Crystal, Case, Functional, Remark, Passivation reaction energy (negative if exothermic) exchanging atoms with hcp Mg and α-Ga (Fermi level at mid-gap of GaN) [eV]
a Ga dangling bond (backed by three N) with Mg in place of the Ga near the interface of Si3N4 on the polar faces of GaN, "0.6 Å into the GaN from interface 1, the Ga face, (0001), of GaN against Si3N4", DFT-HSE06, one site in one model; a hybrid's energy for a metal is a doubtful reference; not checked against measurements, -0.65